Within r²SCAN+rVV10, hafnium disulfide (space group P-3m1, no. 164) (1T, tension along [2-1-10], other stresses relaxed) (remark: past the first instability in r2SCAN+rVV10) is found to have a Hf-S bond length (most elongated bond of this type) under a tensile strain of 25.6% of 2.756 Å.